Computed values

When CsLi₃Nb₃S₁₂Ta in R3̄, rhombohedral is calculated with r²SCAN, the calculated band gap Eg is 0.2 eV.

We ran WC on Al₄CuTi₂ in R3m, rhombohedral and found that its calculated band gap Eg is 0.0 eV.

When the (100) surface of NbPd4 in I4/m (15.6 Å film) is calculated with HSE06, the calculated band gap Eg is 0.0 eV.

When the (100) surface of Cs2RhF4Cl2 in I4/mmm (10.4 Å film) is calculated with HSE06, the calculated band gap Eg is 2.0 eV.

We ran GGA-PBEsol on a (110) slab of Ag₂Ta₃ in I4/mmm, tetragonal (t_film = 9.5 Å) and found that its calculated band gap Eg is 0.0 eV.

We ran HSE06 on the (0001) surface of V4W in R-3m (13.0 Å film) and found that its calculated band gap Eg is 0.0 eV.

We ran HSE06 on a (10-10) film of CaLa₂Te₃ (t_film ≈ 12 Å, surface ∥ parent {211}_cubic, outermost La → Lu) and found that its calculated band gap Eg is 0.0 eV.

When a (101̄0) slab of Cd₅Se₆Zn in P31m, trigonal (t_film = 6.4 Å) is calculated with HSE06, the calculated band gap Eg is 2.6 eV.

When AlInSe₂ in Pmn2₁, orthorhombic is calculated with GGA-PBEsol, the calculated band gap Eg is 0.9 eV.

When Mo₆Ta₂Ti in P3̄1m, trigonal is calculated with HSE12s, the calculated band gap Eg is 0.0 eV.

When GeO₄Pt in Cmmm, orthorhombic is calculated with HSE06, the calculated band gap Eg is 1.3 eV.

When the (010) surface of NiIn2 in Fddd (9.4 Å film) is calculated with GGA-PBEsol, the calculated band gap Eg is 0.0 eV.

When a (11-20) film of AsCuMg (thickness ≈ 8 Å, indices referred to the ordered cell, Hg substituted for the outermost Mg) is calculated with HSEsol+SOC, the calculated band gap Eg is 0.7 eV.

We ran PBEsol+DMFT on GeSnV in P3₂12, trigonal and found that its calculated band gap Eg is 0.0 eV.

When LaSSeY in R3m, rhombohedral is calculated with r2SCAN+SOC, the calculated band gap Eg is 0.0 eV.

We ran LDA on a (0001) film of Rh2Co (about 13 Å thick ({111} on the underlying cubic axes)) and found that its calculated band gap Eg is 0.0 eV.